Computed values

1. Ba3GeO5 (space group I4/mcm), neutral O monovacancy (VO), 16l Wyckoff site, x = 0.13, y = 0.63, z = 0.34, oxygen-rich: DFT-r2SCAN formation enthalpy 4.2 eV
2. Ge0.976Zr0.024O2 (space group P42/mnm), random alloy: DFT-r2SCAN alloy formation energy relative to the end members 10.2 meV per atom, regular-solution coefficient of the mixing energy 1.313 eV per shared site, theoretical density 6.19 g cm⁻³, excess volume relative to Vegard's law 0.1 %
3. edgarbaileyite (Hg6Si2O7), N dopant on an O site (NO), 4i site, fractional coordinates 0.19, 0, 0.88, in equilibrium with the competing phases the host would decompose into: r²SCAN with HSE06 band edges defect formation energy ΔHD,q (q = 0, EF = EV) 4.35 eV, defect formation energy ΔHD,q (q = -1, EF = EV) 5.27 eV
4. AgCuGa2Te2Se2 (space group C2), Se monovacancy (VSe): r²SCAN+rVV10 with HSE06 band edges (1-/0) CTL above the VBM 1.07 eV, (1-/0) CTL below the CBM 0.12 eV, (2-/1-) CTL above the VBM 1.07 eV, (2-/1-) CTL below the CBM 0.12 eV
5. (101) BaSrSi surface (space group Pnma), top layer Ba, then Si, from the bulk band edges: DFT-HSE06 ionization energy 2.4 eV
6. (110) YNi4Al8 surface (space group I4/mmm), top layer YNi2, then 2 Al and, on the other side, top layer 2 Al, then 2 Al and 2 Ni: DFT-r2SCAN γ_avg 2.00 J/m^2, average of the principal surface stresses (mean of both faces, tension positive) 1.5 N/m
7. SrSnO3 (space group Cmcm), La on Sr's site, in the growth that favours it most: r²SCAN with HSE06 band edges defect formation energy ΔHD,q (q = +1, EF = EV) -2.72 eV, defect formation energy ΔHD,q (q = 0, EF = EV) 1.37 eV
8. CaF2 (space group Fm-3m), Y–vacancy defect pair (YCa–VF): DFT-r2SCAN (remark: at or just beyond a band edge in HSE06) (2-/1-) CTL above the VBM 8.39 eV
9. WMo3S8 (space group P-6m2), Mo vacancy, site 2h at 1/3 2/3 0.25, in the growth that favours it most: r²SCAN+rVV10 with HSE06 band edges defect formation energy at mid-gap 4.02 eV
10. BaLu2O4 (space group Pnma), neutral Ba monovacancy (VBa), Ba-rich limit: DFT-r2SCAN formation energy before geometry optimization 8.85 eV, Δμ_tot 0.0 μB
11. (110) ordered CuAlSe0.5S1.5 surface (space group C2), top layer S, then Al, from the bulk band edges: DFT-r2SCAN EA 3.5 eV
12. Li2Pt(OH)6 (space group P-3): r²SCAN+rVV10 exfoliation energy 48.7 meV Å⁻², E_exfoliation 79 meV per atom, ionization potential of the 2D sheet 5.01 eV, depth of the monolayer conduction band minimum below the vacuum level 1.44 eV